| crystal | space group | case | functional | remark | result | expt. |
|---|---|---|---|---|---|---|
| Ga4PAs2Sb | Pmm2 | - | DFT (LDA) | doubtful: the gap is so narrow that the bands may be inverted | electron effective mass 0.03 m_e | - |
| Pb3P2As4I4 | P3m1 | - | DFT (LDA) | - | calculated band gap 0.00 eV | - |
| TiMoCo4 | F-43m | - | DFT-PBE | - | density of states within about 0.2 eV of the Fermi level 1.826 states/eV per atom | - |
| tetragonal PbTiO3 | - | -0.8% equibiaxial strain in (001) | DFT-PBEsol | - | lowest optical phonon at the zone centre (negative if imaginary) 96.65 cm⁻¹; mean electronic relative permittivity 6.979; long-wavelength refractive index (mean over directions) 2.642; birefringence (extraordinary less ordinary index) -0.109 | unstrained PbTiO3 (P4mm): electronic permittivity = 6.25; unstrained PbTiO3 (tetragonal, P4mm): refractive index = 2.75 (at 589 nm) |
| AgCuHgI4 | P222 | -2% equibiaxial strain in (001) | DFT-PBE | - | longest distance from Ag to its first shell of neighbours 2.856 Å; strain normal to the (001) plane 2.421 % | - |
| AuAg2AsO4 | I-42m | - | DFT-PBE | doubtful | density of states within about 0.2 eV of the Fermi level 0.093 states/eV per atom | - |
| Rb2Ni6O7 | Pnnm | - | PBE+U | - | formation energy -1.12 eV/atom | - |
| ZnSnO2 | P4mm | - | MACE-MPA-0 (machine-learned potential) | doubtful: it includes the strain energy of another functional's geometry | formation energy -1.24 eV/atom | - |
| YAu4In | F-43m | - | DFT (LDA) | - | volume 19.2 Å³/atom | - |
| ScAlN2 | Imma | - | DFT (LDA) | - | volume 9.6 Å³/atom | - |
| ordered Sn0.3Ge0.4Si0.3 | Cm | -3% equibiaxial strain in (001) | DFT (r2SCAN) | - | calculated band gap 0.00 eV | - |
| SrCo2O3 | Cmmm | nonmagnetic calculation | DFT-PBE | - | volume 13.2 Å³/atom | - |
| GeSi11 | Pmm2 | - | DFT-PBE | doubtful | electron effective mass 0.27 m_e | - |
| ScGaAl2N4 | P-42m | - | PET-OMat-S (machine-learned potential) | without LO-TO splitting | highest zone-center phonon 685 cm-1 | - |
| LaLuAl2O6 | Fm-3m | - | PBE0@PBE | - | calculated smallest direct gap 5.710 eV | - |
| ordered CdSe0.25Te0.75 | Cm | -1.2% equibiaxial strain in (100) | DFT (r2SCAN) | - | lattice constant a 16.98 Å; lattice constant b 4.511 Å; lattice constant c 7.794 Å; density 5.708 g/cm³; mean distance to the nearest neighbour 2.742 Å; shortest distance from Te to its first shell of neighbours 2.794 Å | - |